Simulation summary

lithium iridium oxide (Li2IrO4) in C2/m, monoclinic, Ir-193 Mossbauer data by r²SCAN -> isomer shift against Ir metal (Ir) 1.07 mm/s
nickel iridium germanide (NiIr2Ge3) in R-3c, rhombohedral, Ir-193 Mossbauer data by r²SCAN -> isomer shift against Ir metal (Ir) 0.19 mm/s
thulium iridium silicide (Tm5Ir4Si10) in P4/mbm, tetragonal, Ir-193 Mossbauer data by r²SCAN -> isomer shift against Ir metal (Ir) 0.58 mm/s
lanthanum iridium carbide (LaIrC2) in Cc, monoclinic, Ir-193 Mossbauer data by r²SCAN -> isomer shift against Ir metal (Ir) 0.46 mm/s
Y3IrCu2Al3 in P-62m, 193Ir Mössbauer spectrum by r²SCAN -> isomer shift against Ir metal (Ir) 1.10 mm/s
intermetallic Ir2CrGa in P4/mmm, tetragonal, Ir-193 Mossbauer data by r²SCAN -> isomer shift against Ir metal (Ir) 0.14 mm/s
intermetallic Ca8Ir2Au in Cm, monoclinic, Ir-193 Mossbauer data by r²SCAN -> isomer shift against Ir metal (Ir) 2.26 mm/s
barium iridium germanide (Ba3Ir4Ge4) in I-43m, cubic, Ir-193 Mossbauer data by r²SCAN -> isomer shift against Ir metal (Ir) -0.45 mm/s
intermetallic Co2RhIr3 in R-3m, rhombohedral, Ir-193 Mossbauer data by r²SCAN -> isomer shift against Ir metal (Ir) 0.49 mm/s
intermetallic Ca2IrIn3 in P63/mmc, hexagonal, Ir-193 Mossbauer data by r²SCAN -> isomer shift against Ir metal (Ir) -0.67 mm/s
LaIrIn in Pnma, 193Ir Mössbauer spectrum by r²SCAN -> isomer shift against Ir metal (Ir) 1.00 mm/s
intermetallic V3Ir2Ga3 in P-62m, hexagonal, Ir-193 Mossbauer data by r²SCAN -> isomer shift against Ir metal (Ir) 1.45 mm/s
intermetallic BaIrIn4 in Pmma, orthorhombic, Ir-193 Mossbauer data by r²SCAN -> isomer shift against Ir metal (Ir) -0.46 mm/s
yttrium iridium aluminum germanide (Y2IrAl7Ge4) in P-421m, tetragonal, Ir-193 Mossbauer data by r²SCAN -> isomer shift against Ir metal (Ir) 1.17 mm/s
scandium iridium copper silicide (ScIrCuSi2) in I-4m2, tetragonal, Ir-193 Mossbauer data by r²SCAN -> isomer shift against Ir metal (Ir) 0.32 mm/s
intermetallic VRuIr in Cmcm, orthorhombic, Ir-193 Mossbauer data by r²SCAN -> isomer shift against Ir metal (Ir) 1.31 mm/s
intermetallic V14MoIr in P4/mmm, tetragonal, Ir-193 Mossbauer data by r²SCAN -> isomer shift against Ir metal (Ir) 2.13 mm/s
SrIrSb2 in Immm, 193Ir Mössbauer spectrum by r²SCAN+rVV10 -> isomer shift against Ir metal (Ir) -0.63 mm/s
V3Ru3Ir2 in Pmmm, 193Ir Mössbauer spectrum by r²SCAN -> isomer shift against Ir metal (Ir) 1.50 mm/s
Sc2TiNiIr2Al3 in Amm2, 193Ir Mössbauer spectrum by r²SCAN -> isomer shift against Ir metal (Ir) 1.58 mm/s
intermetallic Mg2Ni3Ir in R-3m, rhombohedral, Ir-193 Mossbauer data by r²SCAN -> isomer shift against Ir metal (Ir) 1.39 mm/s
yttrium iridium boride (Y2IrB10) in Pbam, orthorhombic, Ir-193 Mossbauer data by r²SCAN -> isomer shift against Ir metal (Ir) 0.71 mm/s
intermetallic Mg3Ir2Ga7 in C2/c, monoclinic, Ir-193 Mossbauer data by r²SCAN -> isomer shift against Ir metal (Ir) -0.08 mm/s
intermetallic Cr2NiIr in P4/mmm, tetragonal, Ir-193 Mossbauer data by r²SCAN -> isomer shift against Ir metal (Ir) 1.53 mm/s
ZrIrPdIn in F-43m, 193Ir Mössbauer spectrum by r²SCAN -> isomer shift against Ir metal (Ir) 0.72 mm/s, quadrupole splitting (Ir) 0.00 mm/s
lutetium iridium oxide (Lu2Ir2O7) in Fd-3m, cubic, Ir-193 Mossbauer data by r²SCAN -> isomer shift against Ir metal (Ir) -0.96 mm/s
TaVMn2Ir2Al2 in P-4m2, tetragonal, Ir-193 Mossbauer data by r²SCAN -> isomer shift against Ir metal (Ir) 1.03 mm/s
intermetallic Ca2IrAl in R3m, rhombohedral, Ir-193 Mossbauer data by r²SCAN+rVV10 -> isomer shift against Ir metal (Ir) 1.79 mm/s
ZrIrGa4 in Cmcm, 193Ir Mössbauer spectrum by r²SCAN -> isomer shift against Ir metal (Ir) 0.30 mm/s
Sr3Ir2Ga9 in Immm, 193Ir Mössbauer spectrum by r²SCAN -> isomer shift against Ir metal (Ir) -0.20 mm/s
iron iridium germanide (Fe2IrGe) in F-43m, cubic, Ir-193 Mossbauer data by r²SCAN -> isomer shift against Ir metal (Ir) -0.05 mm/s, quadrupole splitting (Ir) 0.00 mm/s
Rh2IrTe6 in C2/m, 193Ir Mössbauer spectrum by r²SCAN -> isomer shift against Ir metal (Ir) -0.71 mm/s